Calculated properties

PBE run on BaZrNi₈Sn₂ [Cmmm], -1.5% uniaxial strain along [100] finished: cell volume per atom = 16 Å3/atom
MACE-MPA-0 (machine-learned potential) run on NaLiMn₂S₄ [Pm] finished: cell volume per atom = 22 Å3/atom
PBEsol run on In₂PSb [R-3m], +3% biaxial strain in the (0001) plane finished: cell volume per atom = 24 Å3/atom
SevenNet-l3i5+D3(BJ) (machine-learned potential) run on Ga₆SeS₅ [Cm], +3% biaxial strain in the (100) plane finished: cell volume per atom = 23 Å3/atom
PBEsol run on Lu₂FeAlO₆ [I4/m] (remark: not the ground state) finished: cell volume per atom = 10 Å3/atom
optB86b-vdW run on LiWO₃ [Pm-3m] finished: cell volume per atom = 12 Å3/atom
PBE run on SrPbTi₂O₆ [P4/mmm] finished: cell volume per atom = 12 Å3/atom
SevenNet-0 (machine-learned potential) run on Sn₄GeSTe₄ [R3m] finished: cell volume per atom = 31 Å3/atom